Simulation summary

Calculations on a freestanding ZnO thin film with (10-10) orientation and 6 cation layers derived from the wurtzite structure (P63mc) (pristine surface, (2×1) cell) with r2SCAN+rVV10 (remark: not checked against measurements) yield a cation interlayer distance d_1,2, counted from the surface and averaged over the two sides of the slab of 2.702 Å, a cation interlayer distance d_2,3, counted from the surface and averaged over the two sides of the slab of 2.784 Å and a cation interlayer distance d_3,4, counted from the surface and averaged over the two sides of the slab of 2.792 Å.
With LAK with a full core hole on r2SCAN geometries, we obtain for an O atom (neighbours Ga at 1.82 Å (which has 4 O), In at 2.19 Å (5 O), In at 2.22 Å (5 O)) in low-density a-InGaZnO4 model with ρ = 4.75 g·cm⁻³ (no defects, quench #4, broadening = 1 eV, energy calibrated to expt. ZnO peak) (remark: not checked against measurements; a learned potential made the glass) an O K-edge absorption cross section at the 1st of 4 peaks of 0.91 Mb, an O K-edge XANES peak height (absolute cross section, 2nd of 4 peaks) of 0.81 Mb, a σ_peak (O K-edge XAS, peak 3 of 4) of 0.41 Mb and an O K-edge absorption cross section at the 4th of 4 peaks of 0.39 Mb.
With r2SCAN+rVV10, we obtain for Mg (single atom) / free-standing pristine 1L GaSe (adsorption geometry, 64-atom sheet under periodic boundary conditions) an energy of the highest occupied state referenced to the atom-side vacuum level of -4.67 eV and an absolute LUMO level on the vacuum scale, atom side of -3.41 eV.
With rev-vdW-DF2, we obtain for the reaction Rh(cod)(Cp)* → Rh(cod)* + (Cp)* on Rh(111) precovered with 10.2 H per nm² (1.57 nm² cell, cod: 1,5-cyclooctadiene) (remark: the saddle is mainly another motion than the bond's breaking) a breaking Rh-C bond distance at the TS of 2.39 Å, a rigid-slab imaginary frequency at the first-order saddle point, given as a positive number of 77 cm^-1, a net Bader charge of the adsorbate at the transition state of 0.19 e and a ZPE correction to E_a,fwd of -0.03 eV.
Calculations on the N_O defect in a-In-Ga-Zn-O with a cation ratio of In:Ga:Zn = 3:1:1 (O site with bonds of 1.86 Å to Ga, 2.06 Å to Zn, and 2.34 and 2.48 Å to In before substitution) with hybrid DFT (HSE06) (remark: a learned potential made the glass; not checked against measurements, and a related check on crystals missed; a single hole may be bound too weakly; one site in one model) yield a (+/0) CTL below the CBM of 0.04 eV, a (0/-) CTL below the CBM of 0.56 eV, a (+/0) CTL above the VBM of 2.25 eV and a (0/-) CTL above the VBM of 1.73 eV.
Calculations on the reaction CH2CCH* + O* → CH2CC* + OH* on Ir(211) with harmonic transition-state theory on RPBE//rev-vdW-DF2 yield a log10 of the forward reaction rate per site in s⁻¹ at unit coverages and 200 °C of -4.9, a log10 of the forward reaction rate per site in s⁻¹ at unit coverages and 300 °C of -1.8, a log10 of the forward reaction rate per site in s⁻¹ at unit coverages and 400 °C of 0.5 and a 300 °C reverse rate constant per site at unit coverages, log10(k/s⁻¹) of -3.8.
Calculations on the gas-phase dissociative electron attachment e⁻ + LaHEt2 → LaHEt + C2H5⁻ with CCSD(T)//ωB97X-D3(BJ) (remark: not checked against measurements) yield an E_th (thermochemical, 0 K) of 2.90 eV.
With DFT-LDA, we obtain for wz-GaN:Mg,Si with 16.7% Mg and 16.7% Si as percentages of all cation sites ((0001) film, in-plane biaxial strain 0%, a single quasi-random Ga32Mg8Si8N48 configuration) (remark: not checked against measurements) a static dielectric constant perpendicular to c at fixed strain of 9.71 and a clamped static relative permittivity along the c axis of 10.71.
Calculations on the F_O defect in a-In-Ga-Zn-O with a cation ratio of In:Ga:Zn = 2:2:1 (site bonds in the undoped host: Ga–O 1.83 Å, Zn–O 1.99 Å, In–O 2.18 Å, E_F = E_VBM + E_g, atomic references ½F2 and ½O2) with HSE06 (relaxed in HSE06) (remark: a learned potential made the glass; not checked against measurements; one site in one model) yield an E_form, charge state +1 of -1.30 eV and an E_form, charge state -1 of 0.57 eV.
Calculations on a surface Al atom (bonded to 3 O, and to I of the adsorbate; 0.5 Å above the adsorbate-free surface's top heavy atom) beside reacted HI (split into I (on Al) and H (on O)) on clean α-Al2O3(0001) (adsorption density 0.73 nm⁻²) with PBEsol ΔSCF on r2SCAN+rVV10 geometries (remark: its lab check passed, but had no case like this; other products may be lower) yield a binding energy offset of the aluminum 2p3/2 photoemission peak from the substrate's own peak of 0.01 eV.
With rev-vdW-DF2, we obtain for Ti(CH3)Cl on Al-terminated Al3Ti(110) a Ti–Cl bond distance in the adsorbate of 2.35 Å.
With r2SCAN+rVV10, we obtain for a C atom (in C6H19AlHfN3O2; bonded to 3 H and N; one of 6 alike) of the adsorbed product of the step Al-O-H* + Hf(NMe2)4 → Al-O-Hf(NMe2)3* + HNMe2 (earlier: AlMe3 monomer binds at O-H and loses Me as CH4, then H2O replaces the grafted group's Me with OH, releasing CH4 (twice)) on α-cristobalite SiO2(101) slab with single (Q3) silanols at a coverage of 4.9 nm⁻² (adsorption density 0.61 nm⁻²) (remark: the product may have lower forms) a smallest bond length d(C–H) of 1.09 Å, a distance from C to its farthest bonded H neighbor of 1.10 Å, a d(C–N) of 1.45 Å and a height h above the top non-H atom of the adsorbate-free slab of 3.0 Å.
With r2SCAN+rVV10, we obtain for the etch step *WF4 + *F → WF5(g) (the W is an adatom, and takes F from the terrace) on W(110) with 8.0×10¹⁴ cm⁻² F adsorbed on the terrace (lateral cell area of 1.13 nm²) a q_Bader(F, reacting atom) at the TS of -0.71 e.
Calculations on the electron-induced dipolar dissociation of gaseous SO2Cl2 into Cl⁻ and SO2Cl⁺ with r2SCAN-D4//ωB97X-D3(BJ) (remark: not checked against measurements) yield an E_th (thermochemical, 0 K) of 8.92 eV.
With scalar-relativistic ωB97M-V, we obtain for an isolated pair of neutral Ar and Kr atoms (lowest electronic state found, relative to the separate atoms) (remark: the same calculation in r2SCAN missed its lab check on noble gases' repulsion below 80 eV) a pair potential V(r) at r = 1.1 Å of 94.57 eV, a pair potential V(r) at r = 1.2 Å of 65.95 eV, a pair potential V(r) at r = 1.3 Å of 47.83 eV, a pair potential V(r) at r = 1.4 Å of 36.41 eV, a pair potential V(r) at r = 1.5 Å of 27.57 eV and a pair potential V(r) at r = 1.6 Å of 20.75 eV.
Calculations on an inhibitor layer of pyridine (bound by pyridine → pyridine*) on monoclinic ZrO2(-111), hydroxylated (4.5 bridging OH per nm²) (in-plane cell area 1.33 nm², areal density of 0.8 molecules/nm²) with r2SCAN+rVV10 (remark: this layer may not form) yield a covered area fraction (van der Waals spheres) of 0.16, a largest gap diameter of 9.2 Å and an average height of each molecule's highest atom above the surface of 4.8 Å.